DFT results

Task: estimate the r2SCAN+rVV10 result for β-RhBi$_{2}$.
Answer: average energy of a set of vacancies 1.44 eV